First-principles data

transition-state theory on r2SCAN+rVV10 predicts that tetrakis(dimethylamido)hafnium adsorbed on a full inhibitor layer of trimethoxy(propyl)silane (bound by Si(nPr)(OMe)3 → SiC5H13O2* + CH3O*; 1.7 per nm²) on bare (100) face of TiN (1.78 nm² cell, gas at 10 Pa) (remark: not checked against measurements; its electronic state is in doubt; with estimated vibrations) has a log10 of the fractional coverage of physisorbed or chemisorbed intact molecules in equilibrium with the gas at 250 °C, not counting reactions of -9.2.

transition-state theory on r2SCAN+rVV10 predicts that trimethylaluminium adsorbed on a full inhibitor layer of acetic acid (bound by AcOH + OH* → C2H3O2* + H2O; 5.4 per nm²), less one molecule per cell, on amorphous Al2O3 surface with an OH density of 7.2 nm⁻² (1.11 nm² cell, gas at 10 Pa) (remark: not checked against measurements; one patch of a glass that a learned potential made; the reference layer relaxed to a lower form; the slab has a lower form; with estimated vibrations) has a log10 of the fractional coverage of physisorbed or chemisorbed intact molecules in equilibrium with the gas at 250 °C, not counting reactions of -0.8.

transition-state theory on rev-vdW-DF2//r2SCAN+rVV10 predicts that (cyclopentadienyl)tris(dimethylamido)hafnium adsorbed on a full inhibitor layer of butylphosphonic acid (bound by BuPO3H2 → PC4H10O3* + ½ H2; 5.4 per nm²), less one molecule per cell, on bare (110) face of tungsten (1.48 nm² cell, gas at 10 Pa) (remark: not checked against measurements; the reference layer relaxed to a lower form; with estimated vibrations) has a log10 of the fractional coverage of physisorbed or chemisorbed intact molecules in equilibrium with the gas at 250 °C, not counting reactions of -11.3.

transition-state theory on r2SCAN+rVV10 predicts that RuO4 adsorbed on a full inhibitor layer of butylamine (bound by BuNH2 → C4H10N* + ½ H2; 6.1 per nm²) on bare Cu(111) (1.48 nm² cell, gas at 10 Pa) (remark: not checked against measurements; it binds more strongly between the inhibitors; the adsorbed precursor is ionized, so this holds only at about one per cell; with estimated vibrations) has a log10 of the fractional coverage of physisorbed or chemisorbed intact molecules in equilibrium with the gas at 250 °C, not counting reactions of -4.0.

transition-state theory on optB88-vdW//r2SCAN+rVV10 gives (cyclopentadienyl)tris(dimethylamido)hafnium adsorbed on a full inhibitor layer of HCOOH (bound by HCOOH → CHO2* + ½ H2; 7.6 per nm²) on bare (0001) face of ruthenium (1.57 nm² cell, gas at 10 Pa) (remark: not checked against measurements; with estimated vibrations) a log10 of the fractional coverage of physisorbed or chemisorbed intact molecules in equilibrium with the gas at 250 °C, not counting reactions of -4.3.

transition-state theory on r2SCAN+rVV10 gives tetrakis(dimethylamido)hafnium adsorbed on a full inhibitor layer of (dimethylamino)trimethylsilane (bound by SiMe3(NMe2) + H* → SiC3H9* + C2H7N; 3.4 per nm²), less one molecule per cell, on amorphous TiO2 surface with an OH density of 4.1 nm⁻² (1.46 nm² cell, gas at 10 Pa) (remark: not checked against measurements; one patch of a glass that a learned potential made; with estimated vibrations) a log10 of the fractional coverage of physisorbed or chemisorbed intact molecules in equilibrium with the gas at 250 °C, not counting reactions of -6.9.

transition-state theory on optB88-vdW//r2SCAN+rVV10 gives MoCl5 adsorbed on a full inhibitor layer of hexanethiol (bound by HexSH → C6H13* + S* + ½ H2; 2.6 per nm²) on bare (110) face of molybdenum (1.54 nm² cell, gas at 10 Pa) (remark: not checked against measurements; the adsorbed precursor is ionized, so this holds only at about one per cell; with estimated vibrations) a log10 of the fractional coverage of physisorbed or chemisorbed intact molecules in equilibrium with the gas at 400 °C, not counting reactions of -0.2.

transition-state theory on r2SCAN+rVV10 predicts that MoOCl4 adsorbed on amorphous SiO2 surface with an OH density of 4.1 nm⁻² (1.45 nm² cell, gas at 10 Pa) (remark: not checked against measurements; one patch of a glass that a learned potential made; the slab has a lower form) has a log10 of the fractional coverage of physisorbed or chemisorbed intact molecules in equilibrium with the gas at 250 °C, not counting reactions of -5.0.